First-principles data

With DFT (PBEsol), we obtain for MoHfSi (space group Ima2) an E_f of -0.59 eV atom⁻¹.
Calculations on In7P6Sb (space group R3m) (+1.5% shear strain between [1-100] and [11-20]) with DFT (r2SCAN) yield a mean nearest-neighbour distance of 2.572 Å, a d_min(P–first shell) of 2.541 Å and a longest P bond length in the first coordination shell of 2.587 Å.